r2SCAN+rVV10 run on CrTa2(110) (I4/mmm) finished: work function φ = 4.79 eV
r2SCAN run on Ni2ZnSi2 (P-3m1), (11-20) surface, no spin finished: work function φ = 4.91 eV
r2SCAN run on Sr3Mg7Ga4 (Immm), (130) surface finished: work function φ = 3.27 eV
r2SCAN run on GeRa2(211) (Fm-3m) finished: work function φ = 2.26 eV
r2SCAN run on Hf4Ir3Mo(314) (I4/mmm) finished: work function φ = 3.74 eV
r2SCAN run on Mo2O6W(110) (P4_2/mnm) finished: work function φ = 4.93 eV
r2SCAN run on Mo2N6Pr3(102) (I4/mmm) finished: work function φ = 3.01 eV
r2SCAN run on CdNi6Y12(110) (Im-3) finished: work function φ = 3.38 eV